| formula | space group | system | theory | remark | result |
|---|---|---|---|---|---|
| tantalum (Ta) | #229 | uniaxial tension along [111] superimposed on a constant hydrostatic pressure of 4 GPa, other stress components relaxed, stress and strain relative to the hydrostatic state | DFT (r2SCAN) | the structure may change to another form before the highest stress; past the first instability in r2SCAN | strain perpendicular to both the pulling direction and [1$\bar{1}$0] at 37.5% axial extension -8.9 %; strain perpendicular to both the pulling direction and [1$\bar{1}$0] at 40% axial extension -9.4 %; strain perpendicular to both the pulling direction and [1$\bar{1}$0] at 42.5% axial extension -10.1 % |
| a-SiO$_{2}$ slab with 4.1 surface OH per nm² | - | dicarbonyl(cyclopentadienyl)cobalt adsorbed, surface cell area 1.45 nm² | rev-vdW-DF2//r2SCAN+rVV10 | not checked against measurements; one patch of a glass that a learned potential made; the slab has a lower form | molecular ΔE$_{ads}$ (negative for binding) -0.83 eV |
| gas-phase ion-pair formation e⁻ + Al(iBu)Cl2 → AlCl2⁻ + iBu⁺ (rearranged) + e⁻ | - | - | B2GP-PLYP-D3(BJ)//ωB97X-D3(BJ) | not checked against measurements | 0 K thermochemical limit for the reaction 7.58 eV |
| the first transition state in the aqueous cleavage of the Si-O bond of Si(OSiH3)3-OH (a cluster model of SiO2) by HF2⁻ with NH4⁺ | - | 3 further explicit waters, etchant at 1 mol/L, its parts already together, associative path; at this point: Si-F forms | B3LYP-D4/C-PCM | - | Si–O distance to the leaving group 1.654 Å; modulus of the imaginary frequency ω$_{i}$ 137 cm^-1; Si···F distance for the bond being formed 2.245 Å; angle of the bond being formed to the leaving-group bond 79 deg |
| a-In-Ga-Zn-O (In:Ga:Zn = 3:1:2) containing an F_i defect | - | fluorine incorporated as fluoride, bridging gallium (1.99 Å) and indium (2.28 Å), defect charge -1 | DFT (r2SCAN) | a learned potential made the glass | highest harmonic LVM wavenumber of the defect in a rigid host 365 cm^-1; Bader charge of that F -0.80 e |
| reaction SiF* → F* + Si* on Si-terminated C54-TiSi2(111) precovered with 8.8 Si per nm² | - | supercell area of 1.36 nm² | rev-vdW-DF2 | this method missed its lab check on clean surfaces' barriers | E$_{a}$ from the adsorbed reactant 1.02 eV; reverse activation energy relative to the separately adsorbed products 0.91 eV; change in transition-state energy from the clean surface, with both energies relative to the gas 0.36 eV |
| the gas-phase dissociation ICl → I + Cl | - | - | r2SCAN-D4//ωB97X-D3(BJ) | not checked against measurements | BDE(0 K) 2.11 eV |
| silicon-containing Σ = 3 (111)[1$\bar{1}$0] symmetrical tilt (coherent twin) boundary in face-centred cubic Rh | - | taking the place of rhodium atoms, 1.33 solute atoms per square nanometre | LAK + Landauer transport | the same calculation in r2SCAN missed its lab check on pure metals' clean boundaries; may not be converged | RA_doped − RA_clean 0.0886 fΩ m²; Sharvin-corrected specific resistance 0.156 fΩ m²; average electron reflection coefficient 25.8 %; specific Landauer conductance (per unit area) 1.659 ×10¹⁵ S/m² |
| Ti(OiPr)4 adsorbed on hydroxylated monoclinic HfO2(-111), with 2.3 terminal OH and 2.3 bridging OH per nm² | - | non-dissociative adsorption, θ = 0.57 nm⁻² | r2SCAN+rVV10 | - | slab deformation energy 1.25 eV; E$_{def}$(adsorbate) 2.02 eV; interaction energy (E$_{int}$) of the distorted fragments, adsorbate and surface -6.66 eV; nonlocal dispersion contribution to the adsorption energy -1.20 eV |
| SnO2 (P42/mnm) with Nb on 4.17% of the Sn sites (1.1×10²¹ cm⁻³) | - | periodic array of neutral dopants, at the undoped r2SCAN lattice, no spin-orbit coupling | DFT (r2SCAN) | not checked against measurements; dopant states pin the Fermi level, so the carrier count is an estimate | Nb contribution to the conduction band minimum 0.9 %; conduction band edge spin splitting (minority minus majority) 0.014 eV |
| boron–molybdenum neutral-atom pair in isolation | - | lowest-lying state found, unrestricted orbitals | scalar-relativistic r2SCAN | - | number of excess majority-spin electrons at a distance of 0.4 Å 1; number of excess majority-spin electrons at a distance of 0.45 Å 1; number of excess majority-spin electrons at a distance of 0.5 Å 1; number of excess majority-spin electrons at a distance of 0.6 Å 1; number of excess majority-spin electrons at a distance of 0.7 Å 1; number of excess majority-spin electrons at a distance of 0.8 Å 1 |
| gas-phase dissociative ionization e⁻ + Nb(vinyl)Cl4 → Nb(vinyl)Cl3⁺ (rearranged) + Cl + 2 e⁻ | - | - | B2GP-PLYP-D3(BJ)//ωB97X-D3(BJ) | not checked against measurements | 0 K thermochemical limit for the reaction 10.39 eV |